Simulation summary

- Cs2Rb3LiI6 (No. 12): r²SCAN+rVV10 nearest-neighbour bond length d(Li–I) 3.10 Å, nearest-neighbour bond length d(Rb–I) 3.55 Å, nearest-neighbour bond length d(Cs–I) 3.74 Å
- YScIn2 (No. 225): r²SCAN Im ε_inter at ħω = 3 eV 13, Im ε_inter at ħω = 5 eV 7.8
- Ag3RhF6 (No. 14): r²SCAN Rh-site Vzz -0.87 ×10²¹ V/m², Rh quadrupolar asymmetry parameter ηQ 0.69
- Ti12ZnIn3 (P4/mmm): r²SCAN n(Ti 3d) per atom summed over filled states 2.9, mean energy of the filled titanium 3d states measured from the Fermi level -1.45 eV, n(Zn 3d) per atom summed over filled states 9.9, mean energy of the filled zinc 3d states measured from the Fermi level -6.97 eV, n(In 5s) per atom summed over filled states 1.2, mean energy of the filled indium 5s states measured from the Fermi level -6.40 eV
- FrNiAlF6 (No. 74): r²SCAN+U me* (DOS) 34 mₑ, CB effective density of states at 300 K 4.9e+21 per cm³, E(next same-spin CB) − E(lowest CB) 0.13 eV, hole effective mass 5.3 mₑ, m*_DOS,h 9.2 mₑ, effective density of states in the valence band at 300 K 7e+20 per cm³
- Cu4Au5Ga (No. 123): r²SCAN orbital-resolved DOS at EF for Cu 3d (eV⁻¹ per Cu atom) 0.11, orbital-resolved DOS at EF for Au 5d (eV⁻¹ per Au atom) 0.087, orbital-resolved DOS at EF for Ga 4s (eV⁻¹ per Ga atom) 0.24, orbital-resolved DOS at EF for Ga 4p (eV⁻¹ per Ga atom) 0.29
- Y3Au7Ga4 (No. 12): r²SCAN bare Drude plasma energy 3.68 eV, smallest eigenvalue of the unscreened plasma frequency tensor 2.91 eV, first (lowest) plasmon energy 12.44 eV, LSPR quality factor −ε′/ε″ (λ = 633 nm) 0.29, solar absorptance of an opaque sample 38 %, daylight transmission at 10 nm thickness 26 %
- PaPd6Cu (No. 123): r²SCAN ⟨q_Bader⟩(Pa) 1.75 e, ⟨q_Bader⟩(Pd) -0.33 e, ⟨q_Bader⟩(Cu) 0.24 e